Q: What does r2SCAN give for monoclinic BaPt₂Sn₂ [P2₁/m]?
A: The calculated band gap is 0.00 eV.

Task: estimate the r2SCAN result for orthorhombic Ga₂SiO₅ [Pnnm].
Answer: formation energy -2.42 eV per atom

Task: estimate the r2SCAN+rVV10 result for tetragonal Ag₂CdSiO₄ [I-4].
Answer: net magnetic moment 0.00 μB per atom

Q: What does r2SCAN give for trigonal ZnMnS₂ [P3m1]?
A: The formation energy is -1.03 eV per atom.